Within optB88-vdW//rev-vdW-DF2, Mo(CH2CHCH2)Cp(CO)2 adsorbed on Mo(321) precovered with 1.8 CH2CHCH2 per nm² (1.67 nm² cell) (remark: the same calculation in rev-vdW-DF2 missed its lab check on clean surfaces; the layer rearranges into a higher form than its reference, and a lower one may exist; an adsorbate's ring lies on the surface, and has nearly left its metal; the search may have missed a lower arrangement of the layer) is found to have an Ead (negative = bound) of -4.67 eV.

Within rev-vdW-DF2, CH4* on Rh(100) (remark: this method missed its lab check) is found to have an Ead (negative = bound) of -0.15 eV.

Within RPBE-D3//r²SCAN+rVV10, CoCp(CO)2 adsorbed on bare β-Si3N4(0001) (coverage 0.67 per nm², intact) (remark: not checked against measurements; the surface is metastable, as it has a lower form) is found to have an energy of adsorption, negative when adsorption is favorable of -5.21 eV.

adsorbed SiH3N(CH3)2 on the silicon-terminated (111) surface of NiSi2 already bearing 3.5 N(CH3)2 per square nanometer (slab area 1.15 × 10⁻¹⁴ cm² per cell) was studied in rev-vdW-DF2 (remark: this method missed its lab check on clean surfaces), where its Ead (negative = bound) equals -0.47 eV.

Within RPBE//rev-vdW-DF2, chd adsorbed on Ru(0001) precovered with 2.9 PF3 per nm² (1.02 nm² cell, chd: 1,3-cyclohexadiene) (remark: the same calculation in rev-vdW-DF2 missed its lab check on clean surfaces) is found to have an Ead (negative = bound) of -0.20 eV and a ΔE_ads relative to the clean surface (positive = weaker adsorption) of 0.52 eV.

Within RPBE//rev-vdW-DF2, adsorbed SiH3N(CH3)2 on the silicon-terminated (10-12) surface of NbSi2 already bearing 3.9 CH3O per square nanometer (slab area 1.53 × 10⁻¹⁴ cm² per cell) (remark: the same calculation in rev-vdW-DF2 missed its lab check on clean surfaces; an adsorbed state may be short-lived) is found to have an Ead (negative = bound) of -0.01 eV.

Within rev-vdW-DF2, SiH2I2 adsorbed on Si-terminated tetragonal WSi2(112) precovered with 6.4 CH per nm² (1.24 nm² cell) (remark: this method missed its lab check on clean surfaces; the surface itself rearranges) is found to have an Ead (negative = bound) of -0.61 eV and a ΔE_ads relative to the clean surface (positive = weaker adsorption) of 0.02 eV.

Within RPBE//rev-vdW-DF2, adsorbed MoBr4 on the silicon-terminated (110) surface of Mo3Si already bearing 3.7 N(CH3)2 per square nanometer (slab area 1.35 × 10⁻¹⁴ cm² per cell) (remark: the same calculation in rev-vdW-DF2 missed its lab check on clean surfaces; the layer rearranges into a higher form than its reference, and a lower one may exist; the search may have missed a lower arrangement of the layer) is found to have an Ead (negative = bound) of 0.87 eV.

Within HSE06-D3//r²SCAN+rVV10, N2H4 on bare hex-La2O3(0001) (molecular adsorbate, areal density 0.83 nm⁻²) is found to have an energy of adsorption, negative when adsorption is favorable of -0.91 eV.

Within rev-vdW-DF2, RuH2(PF3)4 on Al-precovered (14.9 nm⁻²), Al-terminated RuAl(100) (slab area 1.61 × 10⁻¹⁴ cm² per cell) (remark: this method missed its lab check on clean surfaces; the layer is metastable) is found to have an Ead (negative = bound) of -0.63 eV.

GaMe3 adsorbed on amorphous Ta2O5 with 4.7 OH per nm² (molecular adsorbate, areal density 0.79 nm⁻²) was studied in rev-vdW-DF2//r²SCAN+rVV10 (remark: not checked against measurements; one small patch, and a learned potential made the glass; the surface is metastable, as it has a lower form), where its energy of adsorption, negative when adsorption is favorable equals -0.93 eV.

Within ωB97M-V//r²SCAN+rVV10, XeF2 on the bare (110) surface of rutile TiO2 (molecular adsorbate, areal density 0.87 nm⁻²) (remark: not checked against measurements; depends on the slab's thickness; at best metastable, as a reacted form is lower in r2SCAN+rVV10) is found to have an energy of adsorption, negative when adsorption is favorable of -1.01 eV.

Cu(hfac)(cod) adsorbed on Al-terminated θ-CuAl2(001) precovered with 13.7 H per nm² (1.83 nm² cell, cod: 1,5-cyclooctadiene, hfac: hexafluoroacetylacetonate) was studied in optB88-vdW//rev-vdW-DF2 (remark: the same calculation in rev-vdW-DF2 missed its lab check on clean surfaces; the surface itself rearranges; the layer rearranges into a higher form than its reference, and a lower one may exist; an adsorbed state may be short-lived; it may split as it lands; may include a further rebuilding of the surface), where its Ead (negative = bound) equals -3.49 eV.

Within HSE06-D3//r²SCAN+rVV10, CoCp2 adsorbed on fluorinated bixbyite Y2O3(111), with 3.1 bridging F per nm² (molecular adsorbate, areal density 0.52 nm⁻²) (remark: not checked against measurements) is found to have an energy of adsorption, negative when adsorption is favorable of -1.41 eV.

atomic I adsorbed on Si-terminated CoSi2(111) precovered with 4.0 (Cp) per nm² (slab area 1.49 × 10⁻¹⁴ cm² per cell) was studied in optB88-vdW//rev-vdW-DF2 (remark: the same calculation in rev-vdW-DF2 missed its lab check on clean surfaces; the layer rearranges into a higher form than its reference, and a lower one may exist; the layer has a lower arrangement that the search missed), where its Ead (negative = bound) equals -2.30 eV.

1,1,1,5,5,5-hexafluoro-2,4-pentanedione (enol tautomer) adsorbed on bare Al(111) (molecular adsorbate, areal density 0.91 nm⁻²) was studied in vdW-DF2 (remark: the same calculation in r2SCAN+rVV10 missed its lab check), where its energy of adsorption, negative when adsorption is favorable equals -1.62 eV.